low-density amorphous InGaZnO4 (4.75 g/cm³), Zn atom (bonded to 4 O at 1.89 to 2.08 Å), defect-free, quenched sample 3
functional: HSE06 on r2SCAN geometries
remark: such values missed their lab check; a learned potential made the glass; the sign means little, as η is near 1
quadrupole coupling C_Q of ⁶⁷Zn: -22.2 MHz

amorphous In-Zn oxide (In:Zn = 1:3), Zn atom (bonded to 4 O; 3.74 Å from the defect) at interstitial H (charge -1; as H on metal; nearest metals Zn at 1.6 Å, Zn at 1.7 Å, In at 2.7 Å, Zn at 2.7 Å and In at 2.8 Å)
functional: r2SCAN
remark: such values missed their lab check; a learned potential made the glass; usually not the lowest form at this charge
quadrupole coupling C_Q of ⁶⁷Zn: 20.1 MHz
field-gradient asymmetry η: 0.66

amorphous In-Ga-Zn oxide (In:Ga:Zn = 1:3:6), Zn atom (bonded to 4 O and 1 H; to 4 O without the defect; 1.92 Å from the defect) at interstitial H (charge -1; as H on metal; nearest metals Ga at 1.6 Å, Zn at 1.9 Å, Ga at 2.5 Å, Zn at 3.2 Å and Zn at 3.5 Å)
functional: LAK on r2SCAN geometries
remark: such values missed their lab check; a learned potential made the glass; usually not the lowest form at this charge
quadrupole coupling C_Q of ⁶⁷Zn: -18.2 MHz

amorphous mixed oxide of indium, gallium and zinc in the atomic proportions 1:1:4, Zn atom (bonded to 4 O; 3.34 Å from the defect) at an O vacancy (charge 0; the missing O was bonded to 4 Zn; nearest metals Zn at 1.5 Å, Zn at 1.8 Å, Zn at 1.9 Å, Zn at 3.2 Å and Zn at 3.3 Å)
functional: HSE06 on r2SCAN geometries
remark: such values missed their lab check; a learned potential made the glass
quadrupole coupling C_Q of ⁶⁷Zn: -35.9 MHz